First-principles data

According to r²SCAN, Cr23C6-type Co₂₃B₆(111) surface (top layer 3 Co, then 3 Co and 3 B) has a work function φ of 4.53 eV.